## low-density amorphous InGaZnO4 (4.75 g/cm³), Zn atom (bonded to 3 O; 3.67 Å from the defect) at an O vacancy (charge +2; the missing O was bonded to 3 In; nearest metals In at 2.2 Å, In at 2.3 Å, In at 2.6 Å, Ga at 3.3 Å and Zn at 3.7 Å)
HSE06 on r2SCAN geometries results
remark: such values missed their lab check; a learned potential made the glass; includes a lasting rearrangement of the glass
⁶⁷Zn quadrupolar coupling constant C_Q: 52.5 MHz